Computed values

PBEsol on HSE06 geometries predicts that interstitial vanadium (V, which isn't a vacancy) in diamond cubic Si (space group Fd-3m) (charge +2, spin 3/2, about Td symmetry, nucleus: Si with 4 Si at 2.35 to 2.36 Å, 4.53 Å from the atom with the most spin, mean of 12 alike) has a local spin population from Voronoi analysis of 0.004 electrons.